Simulation summary

At the r2SCAN+rVV10 level, S4SnTi in P2/m, #10 shows a ⟨q_Bader⟩(Ti) of 1.90 e, a ⟨q_Bader⟩(Sn) of 1.70 e and a ⟨q_Bader⟩(S) of -0.90 e.
According to r2SCAN, V6RhAs in Pm-3 has a ⟨q_Bader⟩(V) of 0.59 e, a ⟨q_Bader⟩(Rh) of -2.01 e and a ⟨q_Bader⟩(As) of -1.52 e.
According to r2SCAN+rVV10, CoTe6V2 in C2/m, #12 has a ⟨q_Bader⟩(Co) of 0.15 e, a ⟨q_Bader⟩(V) of 1.11 e and a ⟨q_Bader⟩(Te) of -0.39 e.
According to r2SCAN+rVV10, Pt2RhTe6 in P-31m, #162 has a ⟨q_Bader⟩(Pt) of -0.45 e, a ⟨q_Bader⟩(Rh) of -0.20 e and a ⟨q_Bader⟩(Te) of 0.18 e.
According to r2SCAN+rVV10, Ga2GePo in I-42d, #122 has a ⟨q_Bader⟩(Ga) of 0.40 e, a ⟨q_Bader⟩(Ge) of -0.38 e and a ⟨q_Bader⟩(Po) of -0.42 e.
According to r2SCAN+rVV10, Br6NpRb in C2/m, #12 has a ⟨q_Bader⟩(Rb) of 0.89 e, a ⟨q_Bader⟩(Np) of 2.14 e and a ⟨q_Bader⟩(Br) of -0.50 e.
At the r2SCAN level, Ag3LaZn2 in Cmcm, #63 shows a ⟨q_Bader⟩(La) of 1.53 e, a ⟨q_Bader⟩(Ag) of -0.54 e and a ⟨q_Bader⟩(Zn) of 0.04 e.
According to r2SCAN, Hf3Rh4Zn in P4/mmm, #123 has a ⟨q_Bader⟩(Hf) of 1.67 e, a ⟨q_Bader⟩(Rh) of -1.31 e and a ⟨q_Bader⟩(Zn) of 0.25 e.
At the r2SCAN level, Sc2Zr2Rh3 in R-3m shows a ⟨q_Bader⟩(Sc) of 1.49 e, a ⟨q_Bader⟩(Zr) of 1.56 e and a ⟨q_Bader⟩(Rh) of -2.03 e.
According to r2SCAN+rVV10, Cl6In3Li in Fm-3m, #225 has a ⟨q_Bader⟩(Li) of 0.91 e, a ⟨q_Bader⟩(In) of 1.15 e and a ⟨q_Bader⟩(Cl) of -0.73 e.
At the r2SCAN level, CHf6O in P-31c, #163 shows a ⟨q_Bader⟩(Hf) of 0.65 e, a ⟨q_Bader⟩(C) of -2.39 e and a ⟨q_Bader⟩(O) of -1.53 e.
At the r2SCAN level, AcAsHLi in P4/nmm, #129 shows a ⟨q_Bader⟩(Li) of 0.86 e, a ⟨q_Bader⟩(Ac) of 1.88 e, a ⟨q_Bader⟩(As) of -2.02 e and a ⟨q_Bader⟩(H) of -0.72 e.
According to r2SCAN+U, HgPuRuO6 in C2/c has a ⟨q_Bader⟩(Hg) of 1.20 e, a ⟨q_Bader⟩(Pu) of 2.61 e, a ⟨q_Bader⟩(Ru) of 2.09 e and a ⟨q_Bader⟩(O) of -0.98 e.
According to r2SCAN, Au2GaZr in Fm-3m, #225 has a ⟨q_Bader⟩(Au) of -1.06 e, a ⟨q_Bader⟩(Zr) of 1.79 e and a ⟨q_Bader⟩(Ga) of 0.34 e.
At the r2SCAN level, CoFeGa2 in P4/mmm, #123 shows a ⟨q_Bader⟩(Fe) of 0.01 e, a ⟨q_Bader⟩(Co) of -0.34 e and a ⟨q_Bader⟩(Ga) of 0.16 e.
According to r2SCAN+rVV10, ordered Ba0.2Ca0.8Se in C2/m, #12 has a ⟨q_Bader⟩(Ba) of 1.40 e, a ⟨q_Bader⟩(Ca) of 1.51 e and a ⟨q_Bader⟩(Se) of -1.49 e.
According to r2SCAN+U, Al2B2O7V in R32, #155 has a ⟨q_Bader⟩(Al) of 2.58 e, a ⟨q_Bader⟩(V) of 1.59 e, a ⟨q_Bader⟩(B) of 2.43 e and a ⟨q_Bader⟩(O) of -1.66 e.
At the r2SCAN level, Ge4La2MnZn3 in P-4m2, #115 shows a ⟨q_Bader⟩(La) of 1.51 e, a ⟨q_Bader⟩(Mn) of 0.48 e, a ⟨q_Bader⟩(Zn) of 0.03 e and a ⟨q_Bader⟩(Ge) of -0.89 e.
According to r2SCAN, BaCu2Zn5 in Immm has a ⟨q_Bader⟩(Ba) of 1.20 e, a ⟨q_Bader⟩(Cu) of -0.49 e and a ⟨q_Bader⟩(Zn) of -0.05 e.
According to r2SCAN, MnPdCu4 in C2/m has a ⟨q_Bader⟩(Mn) of 0.76 e, a ⟨q_Bader⟩(Pd) of -0.54 e and a ⟨q_Bader⟩(Cu) of -0.05 e.
At the r2SCAN level, Al2IrMn2RhTi2 in P-4m2, #115 shows a ⟨q_Bader⟩(Ti) of 1.39 e, a ⟨q_Bader⟩(Mn) of -0.33 e, a ⟨q_Bader⟩(Rh) of -2.31 e, a ⟨q_Bader⟩(Ir) of -3.15 e and a ⟨q_Bader⟩(Al) of 1.66 e.
At the r2SCAN+rVV10 level, Ba3V2Se3S4 in P63 shows a ⟨q_Bader⟩(Ba) of 1.49 e, a ⟨q_Bader⟩(V) of 1.50 e, a ⟨q_Bader⟩(Se) of -0.92 e and a ⟨q_Bader⟩(S) of -1.18 e.
At the r2SCAN level, RuSc3Si3 in Pnma, #62 shows a ⟨q_Bader⟩(Sc) of 1.52 e, a ⟨q_Bader⟩(Ru) of -1.42 e and a ⟨q_Bader⟩(Si) of -1.05 e.
According to r2SCAN+rVV10, BiCl6NaRb2 in P2_1/c, #14 has a ⟨q_Bader⟩(Rb) of 0.88 e, a ⟨q_Bader⟩(Na) of 0.88 e, a ⟨q_Bader⟩(Bi) of 1.76 e and a ⟨q_Bader⟩(Cl) of -0.73 e.